DFT results

Calculations on phosphorus incorporated on the silicon sublattice (P(Si)) in 4H-silicon carbide (P6_3mc) (1×10²⁰ cm⁻³ defects of charge +1 on quasi-cubic Si sites of the 4H lattice, at 300 K within the RTA, ignoring scattering by free carriers) with r²SCAN + T-matrix and Boltzmann transport (remark: this method missed its lab check on dopants that give free carriers; the defect's scattering is probably a little low) yield a frequency below which phonons contribute 50% of κL of 4.8 THz and a phonon mean free path (MFP) at which cumulative κ reaches 50% of the total of 880 nm. With HSE06 (partly with r²SCAN force constants) + T-matrix and Boltzmann transport, we obtain for a hydrogen interstitial (H(i)) in aluminum nitride (-1 charge state, 1 × 10²⁰ defects per cm³, at 300 K within the relaxation time approximation, excluding scattering by free carriers) (remark: the same calculation in r2SCAN missed its lab check on dopants that give free carriers; the defect's scattering is probably a little low) a frequency below which phonons contribute 50% of κL of 4.5 THz and a phonon mean free path (MFP) at which cumulative κ reaches 50% of the total of 360 nm. Calculations on titanium incorporated on the indium sublattice (Ti(In)) in rhombohedral indium gallium zinc oxide (R3m) (ordered model, q = +1, n_def = 1×10²⁰ cm⁻³, T = 300 K, BTE-RTA without phonon-carrier scattering) with r²SCAN + T-matrix and Boltzmann transport (remark: this method missed its lab check on dopants that give free carriers; the defect's scattering is probably a little low; the change in the bonds probably reaches beyond the atoms calculated; the real, disordered material conducts heat much less well) yield a frequency below which phonons contribute 50% of κL of 1.6 THz and a phonon mean free path (MFP) at which cumulative κ reaches 50% of the total of 230 nm. Calculations on magnesium oxide (at 300 K within the relaxation time approximation) with r²SCAN + Boltzmann transport (3- and 4-phonon and isotope scattering) yield a frequency below which phonons contribute 10% of κL of 1.3 THz, a frequency below which phonons contribute 50% of κL of 6.5 THz and a frequency below which phonons contribute 90% of κL of 12 THz. With r²SCAN + T-matrix and Boltzmann transport, we obtain for arsenic incorporated on the aluminum sublattice (As(Al)) in zinc blende aluminum phosphide (+2 charge state, 1 × 10²⁰ defects per cm³, at 300 K within the relaxation time approximation, excluding scattering by free carriers) (remark: this method missed its lab check on dopants that give free carriers; the defect's scattering is probably a little low) a frequency below which phonons contribute 50% of κL of 2.4 THz and a phonon mean free path (MFP) at which cumulative κ reaches 50% of the total of 230 nm. With HSE06 (partly with r²SCAN force constants) + T-matrix and Boltzmann transport, we obtain for a gold interstitial (Au(i)) in germanium (+1 charge state, 1 × 10²⁰ defects per cm³, at 300 K within the relaxation time approximation, excluding scattering by free carriers) (remark: the same calculation in r2SCAN missed its lab check on dopants that give free carriers; rough, as an atom is too loosely held to be harmonic) a frequency below which phonons contribute 50% of κL of 0.96 THz and a phonon mean free path (MFP) at which cumulative κ reaches 50% of the total of 500 nm. Calculations on Cl on C's site in C (Fd-3m) (charge -1, 2 unpaired electrons, no free-carrier scattering, 1e20 defects/cm³, 300 K, relaxation-time approximation) with PBEsol (partly with r²SCAN force constants) + T-matrix and Boltzmann transport (remark: the same calculation in r2SCAN missed its lab check on dopants that give free carriers; leaves out scattering by the defect's spin or reorientation; from a small supercell, whose images affect the defect strongly; the force constants are rough) yield a frequency below which phonons contribute 50% of κL of 4.6 THz and a phonon mean free path (MFP) at which cumulative κ reaches 50% of the total of 2100 nm. With r²SCAN + T-matrix and Boltzmann transport, we obtain for vanadium incorporated on the indium sublattice in indium phosphide (charge state 0, 2 unpaired spins, defect concentration 1e20 cm⁻³, at 300 K in the relaxation time approximation) (remark: this method missed its lab check; leaves out scattering by the defect's spin or reorientation) a frequency below which phonons contribute 50% of κL of 1.3 THz and a phonon mean free path (MFP) at which cumulative κ reaches 50% of the total of 550 nm. With PBEsol (partly with r²SCAN force constants) + T-matrix and Boltzmann transport, we obtain for interstitial H in wurtzite GaN (P63mc) (charge -1, no free-carrier scattering, 1e20 defects/cm³, 300 K, relaxation-time approximation) (remark: the same calculation in r2SCAN missed its lab check on dopants that give free carriers; the defect's scattering is probably a little low) a frequency below which phonons contribute 50% of κL of 2.5 THz and a phonon mean free path (MFP) at which cumulative κ reaches 50% of the total of 510 nm. Calculations on molybdenum incorporated on the boron sublattice (Mo(B)) in c-boron nitride (within the relaxation time approximation at 300 K, 1 × 10^20 defects per cm^3, each with charge +1 and 2 unpaired electrons, no scattering by free carriers) with HSE06 (partly with r²SCAN force constants) + T-matrix and Boltzmann transport (remark: the same calculation in r2SCAN missed its lab check on dopants that give free carriers; the defect's scattering is probably a little low; leaves out scattering by the defect's spin or reorientation; from a small supercell, whose images affect the defect strongly) yield a frequency below which phonons contribute 50% of κL of 12 THz and a phonon mean free path (MFP) at which cumulative κ reaches 50% of the total of 100 nm. With HSE06 (partly with r²SCAN force constants) + T-matrix and Boltzmann transport, we obtain for silicon incorporated on the gallium sublattice (Si(Ga)) in beta-gallium oxide (tetrahedrally coordinated Ga site, q = +1, defect density 1e20 cm⁻³, at 300 K, within the relaxation time approximation, without free-carrier scattering) (remark: the same calculation in r2SCAN missed its lab check on dopants that give free carriers; the defect's scattering is probably a little low) a frequency below which phonons contribute 50% of κL of 2.1 THz and a phonon mean free path (MFP) at which cumulative κ reaches 50% of the total of 77 nm. With PBEsol (partly with r²SCAN force constants) + T-matrix and Boltzmann transport, we obtain for tin incorporated on the boron sublattice (Sn(B)) in cubic boron phosphide (+1 charge state, 1 × 10²⁰ defects per cm³, at 300 K within the relaxation time approximation, excluding scattering by free carriers) (remark: the same calculation in r2SCAN missed its lab check on dopants that give free carriers; from a small supercell, whose images affect the defect strongly) a frequency below which phonons contribute 50% of κL of 5.9 THz and a phonon mean free path (MFP) at which cumulative κ reaches 50% of the total of 99 nm. With PBEsol (partly with r²SCAN force constants) + T-matrix and Boltzmann transport, we obtain for a fluorine interstitial (F(i)) in zinc blende Ge0.5Si0.5 (ordered model, q = -1, n_def = 1×10²⁰ cm⁻³, T = 300 K, BTE-RTA without phonon-carrier scattering) (remark: the same calculation in r2SCAN missed its lab check on dopants that give free carriers; the real, disordered material conducts heat much less well) a frequency below which phonons contribute 50% of κL of 1.6 THz and a phonon mean free path (MFP) at which cumulative κ reaches 50% of the total of 930 nm. With HSE06 (partly with r²SCAN force constants) + T-matrix and Boltzmann transport, we obtain for interstitial Al in zinc-blende GaAs (F-43m) (charge +3, no free-carrier scattering, 1e20 defects/cm³, 300 K, relaxation-time approximation) (remark: the same calculation in r2SCAN missed its lab check on dopants that give free carriers; the defect's scattering is probably a little low) a frequency below which phonons contribute 50% of κL of 1.3 THz and a phonon mean free path (MFP) at which cumulative κ reaches 50% of the total of 400 nm. Calculations on iron incorporated on the indium sublattice (Fe(In)) in c-indium oxide (S6-symmetric In site, neutral, 5 unpaired electrons, 1e20 defects/cm³, 300 K, relaxation-time approximation) with PBEsol (partly with r²SCAN force constants) + T-matrix and Boltzmann transport (remark: the same calculation in r2SCAN missed its lab check; leaves out scattering by the defect's spin or reorientation) yield a frequency below which phonons contribute 50% of κL of 1.5 THz and a phonon mean free path (MFP) at which cumulative κ reaches 50% of the total of 120 nm. Calculations on O on Si's site in diamond cubic Si (Fd-3m) (neutral, O relaxed off the site, like an interstitial beside a vacancy, 1e20 defects/cm³, 300 K, relaxation-time approximation) with HSE06 (partly with r²SCAN force constants) + T-matrix and Boltzmann transport (remark: the same calculation in r2SCAN missed its lab check; from a small supercell, whose images affect the defect strongly) yield a frequency below which phonons contribute 50% of κL of 1.3 THz and a phonon mean free path (MFP) at which cumulative κ reaches 50% of the total of 860 nm. Calculations on lanthanum incorporated on the aluminum sublattice (La(Al)) in aluminum arsenide (defect charge q = 0, n_def = 1 × 10^20 cm^-3, T = 300 K, RTA solution) with PBEsol (partly with r²SCAN force constants) + T-matrix and Boltzmann transport (remark: the same calculation in r2SCAN missed its lab check; from a small supercell, whose images affect the defect strongly) yield a frequency below which phonons contribute 50% of κL of 2.7 THz and a phonon mean free path (MFP) at which cumulative κ reaches 50% of the total of 84 nm. Calculations on Nb on Al's site in alpha-Al2O3 (R-3c) (charge -1, 3 unpaired electrons, no free-carrier scattering, 1e20 defects/cm³, 300 K, relaxation-time approximation) with HSE06 (partly with r²SCAN force constants) + T-matrix and Boltzmann transport (remark: the same calculation in r2SCAN missed its lab check on dopants that give free carriers; the defect's scattering is probably a little low; leaves out scattering by the defect's spin or reorientation) yield a frequency below which phonons contribute 50% of κL of 3.9 THz and a phonon mean free path (MFP) at which cumulative κ reaches 50% of the total of 43 nm.